Simulation summary

At the r2SCAN level, Al4Si3C6 (P63mc) (no spin) shows a theoretical smallest direct band-gap energy Eg,dir of 1.64 eV. At the r2SCAN+U, by a search for non-collinear orders level, FeCrO3 (R3c) shows a net moment μ_net with unconstrained spin directions of 0.00 μB per formula unit.